Simulation summary

At the HSE level, sodium molybdate [Fddd, no. 70] shows a theoretical band gap of 5.66 eV. Experiment gives Na2MoO4 (Fd-3m) an optical gap of 4.57 eV (absorption edge from [F(R)hv]^2 plot, UV-Vis diffuse reflectance).

According to r²SCAN, Hf$_{3}$N$_{4}$O$_{2}$Ti [Ibca, no. 73] has a formation energy of -2.37 eV per atom.

According to r²SCAN, the C$_{12}$Ca$_{3}$N$_{8}$SrZr$_{16}$ (0001) surface [R$\bar{3}$m, no. 166] has a surface energy of 1.51 J/m².

At the r2SCAN+rVV10 level, GeS [Pnma] shows a density of 4.08 g/cm³, an energy above competing phases of 28 meV/atom and a cohesive energy of 3.84 eV/atom. Experimentally, GeS (amorphous) has a density of 3.31 g/cm³.

At the HSE level, Al$_{25}$Cu$_{5}$S$_{39}$Te [P1, no. 1] shows a theoretical least direct gap of 2.75 eV and a theoretical band gap with spin-orbit coupling of 2.70 eV.

At the r2SCAN+rVV10 level, ordered Mg$_{0.75}$Zn$_{0.25}$O [I4/mmm, no. 139] shows a net magnetic moment of 0.00 μB per atom.

At the r²SCAN level, the B$_{3}$Ba$_{2}$N$_{6}$Na$_{2}$Y (1 0 0) surface [Fmmm, no. 69] (remark: may be polar) shows a surface energy of 1.14 J/m².

According to r²SCAN, F$_{48}$Mg$_{8}$PoSi$_{7}$ [P$\bar{1}$, no. 2] has a density of 3.41 g/cm³, an energy above competing phases of 21 meV/atom and a cohesive energy of 4.90 eV/atom.

According to r²SCAN, the ReTa (1 1 0) surface [Pm$\bar{3}$m, no. 221] has a work function of 4.81 eV.

According to r²SCAN, Sr4ON [P2/m] has a bulk modulus of 36 GPa.

According to r²SCAN, K$_{2}$NbO$_{6}$Ta [P$\bar{1}$, no. 2] has a density of 4.58 g/cm³, an energy above competing phases of 57 meV/atom and a cohesive energy of 6.11 eV/atom.

According to GGA-PBEsol, La6NbO12 [R-3] has a bulk modulus of 135 GPa.

According to r²SCAN, BaZnSi [I41md] has a shear modulus of 27.6 GPa and a Young's modulus of 69.3 GPa.

At the HSE level, InLaO$_{6}$Te [P$\bar{3}$1c, no. 163] shows a theoretical band gap of 4.77 eV.

According to r²SCAN, AsSc$_{2}$Si [I4$_{1}$/amd, no. 141] has a volume of 19.5 Å³ per atom.

At the r²SCAN level, BiO$_{7}$W$_{2}$ [P2/c, no. 13] shows a formation energy of -2.06 eV per atom.